MnTiF6 [Fm-3m], neutral Mn vacancy, 32-atom cell, from the pure elements | DFT-PBEsol | formation energy: 4.48 eV
AlGa3Se2S2 [P3m1, #156], V_Al^0 center, 32-atom supercell, elemental reference states | SevenNet-l3i5 (machine-learned potential) (remark: doubtful: it includes the strain energy of another functional's geometry) | formation energy: 2.65 eV
cadmium zinc selenide Cd3Zn4Se7 [R3, #146], V_Se^0 center (next to 1 Cd and 3 Zn), 28-atom supercell, elemental reference states | DFT (r2SCAN) | formation energy: 3.43 eV
antifluorite Mg2Ge, Ge_Mg^0 center, 24-site supercell, μ_Ge at the Ge-rich limit | DFT-PBEsol | formation energy: 0.70 eV
Hf4SSe3Te4 [Pm, #6], V_Hf^0 center (site 2 of 4), 24-atom supercell, elemental reference states | PET-OMat-S (machine-learned potential) (remark: doubtful: it includes the strain energy of another functional's geometry) | formation energy: 4.34 eV
W-Mo-Ru-Ir compound WMoRu4Ir2 [Amm2, #38], V_Ru^0 center (site 2 of 3), 32-atom supercell, elemental reference states | DFT-PBEsol | formation energy: 2.98 eV
Pd-Cu-In compound PdCu2In [P4/mmm, #123], Cu_Pd^0 center, 32-atom supercell, elemental reference states | DFT-PBEsol | formation energy: 1.01 eV
Ta-W-Mo compound TaW3Mo4 [Pmmm, #47], V_Ta^0 center, 32-atom supercell, elemental reference states | DFT (r2SCAN) | formation energy: 4.60 eV